First-principles data

Task: estimate the PET-OMAD-S (machine-learned potential) result for orthorhombic ZrTi2WN2 in No. 38.
Answer: cell volume per atom 12.8 A^3/atom

Task: estimate the r2SCAN+D3(BJ) result for an antimony atom occupying an aluminum lattice site (SbAl) (site 2 of 2) in monoclinic strontium dialuminate (SrAl4O7) in No. 15 (substituted fraction x = 1/16).
Answer: ΔE_sub 5.88 eV

Task: estimate the PET-OMAD-S (machine-learned potential) result for tetragonal Tl2CuCl2Br2 in No. 139.
Answer: cell volume per atom 25.9 A^3/atom

Q: What does PBEsol give for a molybdenum atom occupying a silver lattice site (MoAg) in tetragonal silver aluminum telluride (AgAlTe2) in No. 122 (substituted fraction x = 1/8)?
A: The ΔE_sub is 3.58 eV.

Task: estimate the PBEsol result for a (100) slab of Ba2Cu2O3 (~13 Å thick, indexed on the ordered crystal's axes, outermost Ba replaced by Ca).
Answer: mean nearest-neighbour (NN) spacing 1.949 Å, thickness between the outermost atoms 9.959 Å and nearest-neighbour distance from a substitution site to the rest of the slab 2.260 Å

Task: estimate the PBEsol result for Cu substituting for Rh (site 1 of 2) in Rh3Co13 in P-6m2 (1 in 9).
Answer: near-Fermi-level density of states (DOS, window half-width ≈ 0.4 eV) 1.162 states/eV per atom, spin polarization near the Fermi level -36.60 %, net spin magnetisation per cell 70.65 μ_B and maximum spin magnetic moment on a single atom 1.757 μ_B

Task: estimate the HSE06 result for a (100) slab of Rb2AuCuTe2 (~8 Å thick, indexed on the ordered crystal's axes, outermost Rb replaced by Cs).
Answer: computed minimum direct band gap 2.147 eV

Task: estimate the r2SCAN result for a (10-10) slab of hexagonal Y3CuAl5 in No. 189 (6.0 Å thick film).
Answer: computed bandgap energy 0.00 eV

Task: estimate the optPBE-vdW result for monoclinic HfZr2SeSTe4 in No. 8.
Answer: cell volume per atom 30.0 A^3/atom

Q: What does r2SCAN+rVV10 give for rhombohedral CrSb3S8 in No. 166?
A: The lattice parameter along the a axis is 7.240 Å, the cell length c is 17.63 Å, the mass per unit volume is 4.194 g/cm3, the mean nearest-neighbour (NN) spacing is 2.482 Å and the mean interlayer distance is 5.877 Å.

Task: estimate the r2SCAN+SOC result for a silicon atom occupying a phosphorus lattice site (SiP) (8-fold site) in monoclinic tungsten diphosphide (substituted fraction x = 1/24) (remark: doubtful: it includes the strain energy of another functional's geometry).
Answer: ΔE_sub 0.20 eV

Q: What does PET-OMat-S (machine-learned potential) give for a neutral Sc vacancy (8-fold site) in Sc3Pt2Au in P4/mmm (24-atom cell, from the pure elements)?
A: The defect formation enthalpy ΔHf is 2.66 eV.

Q: What does PBEsol give for a cobalt atom occupying a copper lattice site (CoCu) (next to 2 Cu, 6 Ni and 4 Sn) in orthorhombic Ni3Cu3Sn2 in No. 47 (substituted fraction x = 1/12)?
A: The lattice parameter along the a axis is 3.772 Å, the cell length b is 3.804 Å, the cell length c is 7.228 Å, the avg. dopant–NN distance (12 neighbors) is 2.622 Å and the volume change per atom is -0.452 %.

Q: What does r2SCAN give for a (100) slab of tetragonal PdZrAs2 in No. 129 (3.9 Å thick film)?
A: The WF is 4.41 eV.

Q: What does r2SCAN+rVV10 give for a neutral Si vacancy (next to 8 Nb and 2 Si) in Nb6Si5 in C2/c (44-atom cell)?
A: The near-Fermi-level density of states (DOS, window half-width ≈ 0.4 eV) is 0.509 states/eV per atom.

Task: estimate the HISS+SOC result for a (0001) slab of rhombohedral lanthana (La2O3) in No. 167 (10.3 Å thick film) (remark: doubtful: it includes the strain energy of another functional's geometry).
Answer: surface energy 1.09 J/m^2